First-principles data

At the r2SCAN+D4 level, BiGaO3 (Pcca) (+2.4% uniaxial strain along [001], other dimensions held) shows an ε_∞ (isotropic average) of 4.741 and a directionally averaged long-wavelength refractive index of 2.177.